Calculated properties

* Cu3Ni in Pm-3m: MEAM (force field) energy of mixing from Ni and Cu in the Fm-3m structure 30.37 meV/atom
* CuNi3 in Pm-3m: WC (remark: doubtful: it includes the strain energy of another functional's geometry) energy of mixing from Ni and Cu in the Fm-3m structure 47.63 meV/atom